Simulation summary

alpha-Ga2O3 (R-3c), W on Ga's site, charge +3, no free-carrier scattering, 1e20 defects/cm³, averaged over directions | PBEsol (partly with r²SCAN force constants) + T-matrix and Boltzmann transport (remark: the same calculation in r2SCAN missed its lab check on dopants that give free carriers; the defect's scattering is probably a little low) | lattice thermal conductivity at 200 K 17.0 W/(m K) | lattice thermal conductivity at 400 K 8.80 W/(m K) | lattice thermal conductivity at 600 K 6.16 W/(m K)
α-cristobalite SiO2(101) with a single-silanol density of 4.9 nm⁻², loss peak (mostly the O-H stretch of hydrogen-bonded OH bonded to Si) in the infrared difference spectrum (after less before, reacting groups only, field normal to the surface, 20 cm-1 line width) of the step O-Hf(OMe)3* → O-HfH(OMe)2* + H2C=O (earlier: Hf(OMe)4 monomer binds at O-H and loses OMe as MeOH), 1.6 nm² surface cell | r²SCAN+rVV10 (remark: not checked against measurements; the product may have lower forms) | infrared intensity lost (per cell, as that of one line of the same height) 260 km/mol
gas-phase ligand-exchange reaction RuCl4 + SiH2I2 → RuCl3I + SiH2ClI | ωB97M-V//ωB97X-D3(BJ) (remark: not checked against measurements; a ground state's spin is unsure) | reaction enthalpy at 298 K -49.7 kJ/mol | Gibbs energy of reaction at 100 °C and 1 bar -54.8 kJ/mol | Gibbs energy of reaction at 200 °C and 1 bar -56.0 kJ/mol | Gibbs energy of reaction at 300 °C and 1 bar -57.3 kJ/mol | Gibbs energy of reaction at 400 °C and 1 bar -58.6 kJ/mol
amorphous Ga-Zn mixed oxide with a molar Ga-to-Zn ratio of 1:1, O atom (neighbours Ga at 1.83 Å (which has 4 O), Zn at 1.88 Å (3 O), Zn at 1.95 Å (4 O)), no defects, quench #3, broadening = 1 eV, energy calibrated to expt. ZnO peak | r²SCAN with a full core hole (remark: such values missed their lab check; a learned potential made the glass) | onset of the O K-edge absorption (where the cross-section reaches 0.25 Mb) 532.22 eV | centroid of the O K-edge absorption (over 528 to 548 eV) 538.76 eV | peak energy of the O K-edge absorption (1st of 3 peaks) 533.7 eV | peak energy of the O K-edge absorption (2nd of 3 peaks) 535.7 eV | peak energy of the O K-edge absorption (3rd of 3 peaks) 543.7 eV
an interstitial N2 molecule in amorphous In-Ga-Zn oxide (In:Ga:Zn = 2:1:3), mean over sites beside voids | DD-PBE0 (remark: a learned potential made the glass; not checked against measurements; a lower hop is often missed; one hop doesn't show how mobile it is) | lowest single-hop barrier (charge 0, N2 moves to another place) 1.73 eV
aqueous Si-Si bond oxidation by H2O2 with added HF in the SiHF2-SiH3 cluster used to model silicon, 3 additional explicit water molecules, 1 M preassociated etchant, stepwise oxidation | r²SCAN-D4/SMD//B3LYP-D4 (remark: this method missed its lab check) | Gibbs energy barrier at 25 °C (largest rise from the reactants or any minimum reached first) 25.2 kJ/mol | log10 of the Eyring rate per bond in s⁻¹ (25 °C, 1 mol/L of preassociated etchant) 8.4
N at a subsurface interstitial site of the Al-terminated γ-phase TiAl(110) surface, indices of the four-atom cell, 1.5 N atoms/nm², most stable site up to 2.15 Å deep | rev-vdW-DF2 | vibrational frequency of N in the fixed host (lowest of three modes) 413 cm⁻¹ | vibrational frequency of N in the fixed host (middle of three modes) 535 cm⁻¹ | vibrational frequency of N in the fixed host (highest of three modes) 579 cm⁻¹
hydroxylated MgO(111) surface (13.1 bridging OH per nm²) after adsorption of 6.6 HCl per nm², 0.92 nm² supercell | r²SCAN+rVV10 (remark: a rebuilt layer, which a real surface needn't reach) | mean Bader charge before the modification (surface Mg bonded to 1 Cl of the added atoms) 1.75 e | mean Bader charge after the modification (surface Mg bonded to 1 Cl of the added atoms) 1.75 e | mean length of the intact back bonds to O before the modification (surface Mg bonded to 1 Cl of the added atoms) 2.067 Å | mean length of the intact back bonds to O after the modification (surface Mg bonded to 1 Cl of the added atoms) 2.070 Å